Simulation summary

In experiments on undoped AlN (P63mc), the band gap is 5.9 eV. When Br_N in 2H-AlN (on 1 of 36 sublattice sites) is calculated with HSE06, the calculated largest gap near EF is 4.983 eV and the calculated energy gap between occupied and unoccupied states is 0.069 eV.
When neutral Pb_Mg (site 3 of 3) in Mg₃Pb₄S₃Se₄ (space group R3m) (42-atom supercell) is calculated with TPSSh, the calculated largest gap near EF is 0.844 eV and the calculated energy gap between occupied and unoccupied states is 0.844 eV.
When a neutral Pb-on-Sn antisite in Pb3SnSe3Te (space group Amm2) (32-atom cell) is calculated with HSE06, the calculated largest gap near EF is 0.257 eV and the calculated energy gap between occupied and unoccupied states is 0.257 eV.
We ran HSE03 on Pd_Co in Rb₂RhCo₂S₄ (space group Fmmm) (on 1 of 8 sublattice sites) and found that its calculated largest gap near EF is 1.233 eV, its calculated energy gap between occupied and unoccupied states is 1.233 eV, its net spin magnetic moment per cell is 11 μB and its maximum local spin moment is 1.276 μB.
We ran HSE06 on Ga₆Al₁₅SiP₂₀ (space group Cm) and found that its calculated largest gap near EF is 1.766 eV and its calculated energy gap between occupied and unoccupied states is 0.000 eV.
We ran PBEsol on ThPbI₅Br (space group Cc) and found that its calculated largest gap near EF is 2.324 eV and its calculated energy gap between occupied and unoccupied states is 2.324 eV.
When Ge_C in K₂PtC₆N₆ (space group P-31m) (on 1 of 18 sublattice sites) is calculated with HSE06, the calculated largest gap near EF is 4.201 eV and the calculated energy gap between occupied and unoccupied states is 4.201 eV.
When As_Se (3-fold site) in Bi₂Se₃O₁₀ (space group C2/c) (on 1 of 6 sublattice sites) is calculated with DD-RSH-CAM (remark: doubtful), the calculated largest gap near EF is 3.640 eV.
When a neutral O vacancy (site 2 of 4) in ZnTiNb2O8 (space group P2) (24-atom cell) is calculated with AM05, the calculated largest gap near EF is 2.462 eV and the calculated energy gap between occupied and unoccupied states is 0.000 eV.
When neutral V_O (site 3 of 4) in Mg₃Cd₃Zn₂O₈ (space group C2/m) (32-atom supercell) is calculated with GW (G₀W₀@r2SCAN), the calculated largest gap near EF is 1.913 eV and the calculated energy gap between occupied and unoccupied states is 1.913 eV.
In experiments on undoped BeO (P63mc), the band gap is 10.6 eV. When Sb_Be in BeO (space group P4₂/mnm) (on 1 of 32 sublattice sites) is calculated with DD-RSH-CAM (remark: doubtful), the calculated largest gap near EF is 3.753 eV.
We ran HSE06 on Ga_Si in Be₂SnSiP₄ (space group I-4) (on 1 of 5 sublattice sites) and found that its calculated largest gap near EF is 1.563 eV and its calculated energy gap between occupied and unoccupied states is 0.000 eV.
When Al_Zn in Zn₄SeTe₃ (space group P-43m) (on 1 of 16 sublattice sites) is calculated with PBEsol, the calculated largest gap near EF is 0.981 eV and the calculated energy gap between occupied and unoccupied states is 0.000 eV.
We ran PBEsol on ScIn₂Al₂N₅ (space group Imm2) and found that its calculated largest gap near EF is 1.596 eV and its calculated energy gap between occupied and unoccupied states is 1.596 eV.
When neutral S_Cd in Pb₂CdSSe₂ (space group I4mm) (30-atom supercell) is calculated with r2SCAN, the calculated largest gap near EF is 0.839 eV and the calculated energy gap between occupied and unoccupied states is 0.000 eV.
When Si_P in BeGePAs (space group I2₁2₁2₁) (on 1 of 16 sublattice sites) is calculated with HSE06, the calculated largest gap near EF is 1.153 eV and the calculated energy gap between occupied and unoccupied states is 0.000 eV.